Simulation summary

OH-terminated α-cristobalite SiO2(101) with 4.9 OH nm⁻² as single silanols, reaction O-WF5* + iPrOH → O-WF4(OiPr)* + HF (co-reactant's ligand exchange; following O-H* + WF6 → O-WF5* + HF; the grafted W is bonded to one O of the surface), slab area 1.63 nm² per cell; transition-state theory on HSE06-D3(BJ)//r²SCAN+rVV10 with a ωB97M-V cluster correction (remark: r2SCAN+rVV10 missed its lab check on barriers); log10 of the reaction rate per free site (s⁻¹) from the gas phase at 1 Torr and 100 °C: -1.9; log10 of the reaction rate per free site (s⁻¹) from the gas phase at 1 Torr and 200 °C: -1.5; log10 of the reaction rate per free site (s⁻¹) from the gas phase at 1 Torr and 300 °C: -1.2; log10 of the reaction rate per free site (s⁻¹) from the gas phase at 1 Torr and 400 °C: -0.9; base-10 logarithm of the forward reaction rate constant (s⁻¹) from the adsorbed complex at 100 °C: -1.8; base-10 logarithm of the forward reaction rate constant (s⁻¹) from the adsorbed complex at 200 °C: 1.2